DFT results

According to HSE, Ag5Mg3 (C2/m) has a computed energy band gap of 0.00 eV. At the MS2 level, SrPbHf2O6 (P4/mmm) shows a computed direct band gap of 3.419 eV. According to GGA-PBEsol, SnMn2SeS2 (C2/m) (constrained to the SnPt2SeS2 lattice) has a DOS within ~0.4 eV of E_F of 0.591 states/eV per atom, a spin polarization near E_F of -27.62 % and a maximum local spin moment of 4.088 μ_B. At the r²SCAN level, Mn3NiAl4 (Fmmm) shows an average volume per atom of 13.3 A^3/atom. According to HSEsol, CsSrBi (P4/nmm) has an average electron effective mass of 0.17 m_e. According to r²SCAN, Hf3Nb2C3N2 (I4/mmm) has a lowest zone-centre optic mode frequency (negative when imaginary) of 99.19 cm-1. At the WC level, IrGa2Al6 (P-62m) shows a DOS within ~0.2 eV of E_F of 0.293 states/eV per atom. At the vdW-DF3-opt1 level, Pt6CuSb (P4/mmm) (P4/mmm order with 67% unlike pairs) (remark: doubtful: it includes the strain energy of another functional's geometry) shows a relative energy vs. Fm-3m ordering of -9.351 meV per atom. At the RPA@r2SCAN level, molybdenum diphosphide (MoP2) (Cmc21) shows an E − E(C2/m) of -46.21 meV per atom. At the r²SCAN level, LuBiO2 (R-3m) shows a ΔH_f of -2.60 eV atom⁻¹. According to PET-MAD-S 1.6 (machine-learned potential), CaWS4 (I41/a) has a lowest zone-centre optic mode frequency (negative when imaginary) of 66.09 cm-1. At the r2SCAN+D3(BJ) level, C2H6Hg2O6S2 (C2/c) (pressurized to 6 GPa) shows a computed direct band gap of 3.341 eV. According to GGA-PBEsol, CoGeF4 (C2/c) (at 3 GPa) has an average volume per atom of 12.1 A^3/atom. According to HSE, SbGaO2Se (P4mm) ((001)-plane biaxial strain: +0.75%) has a photon energy at which the absorption coefficient reaches 10 μm⁻¹ of 2.999 eV, a spectral reflectance at 589 nm of 24.32 %, a refractive index at 589 nm of 2.946, an imaginary part of the refractive index at 589 nm of 0.000, a refractive index at 193 nm of 1.991 and an imaginary part of the refractive index at 193 nm of 1.915. According to PET-MAD-S 1.6 (machine-learned potential), copper zinc germanium sulfide (Cu2ZnGeS4) (Ama2) has a compression modulus of 75 GPa. At the r2SCAN+rVV10 level, Mg3CdO4 (Pmmm) (remark: doubtful: it includes the strain energy of another functional's geometry) shows a ΔH_f of -2.56 eV atom⁻¹.